Computed values

According to HISS, H interstitial in an amorphous In-W mixed oxide (In:W = 14:1 by moles of metal) (mean over sites) (remark: a learned potential made the glass; not checked against measurements; single trapped electrons weren't searched, and may be lower in hybrids) has a depth of the (+1/-1) level below the conduction band edge with only the hydride included in charge state -1 of -0.79 eV.
According to HSE06 (relaxed in HSE06), interstitial H in amorphous Sn-Zn oxide (Sn:Zn = 1:2) (mean over samples) (remark: a learned potential made the glass; not checked against measurements; the RPA puts such levels lower in energy) has a thermodynamic transition level (+1/-1) below E_C (most favorable site per charge state, only hydride configurations at q = -1) of -0.75 eV.
At the DD-PBE0 level, interstitial hydrogen in amorphous indium aluminum zinc oxide (In:Al:Zn = 3:1:2) (154-atom sample no. 3) (remark: a learned potential made the glass; not checked against measurements) shows a thermodynamic transition level (+1/-1) below E_C (most favorable site per charge state, only hydride configurations at q = -1) of -0.61 eV and a defect level +1/-1 below E_C (positive = below the CBM), with each charge state at its minimum-energy site of -0.35 eV.
According to r2SCAN meta-GGA, H interstitial in an amorphous In-Si mixed oxide (In:Si = 5:1 by moles of metal) (155-atom sample no. 5) (remark: a learned potential made the glass; not checked against measurements; the RPA puts such levels lower in energy) has a thermodynamic transition level (+1/-1) below E_C (most favorable site per charge state, only hydride configurations at q = -1) of -1.29 eV and a defect level +1/-1 below E_C (positive = below the CBM), with each charge state at its minimum-energy site of -0.72 eV.